With DFT-PBEsol, we obtain for Sr3CaHg8 (space group Cm) (remark: doubtful: the reference from which the result counts may be unsound) a formation energy referenced to the Imma phases of CaHg2 and SrHg2 of 6.288 meV/atom.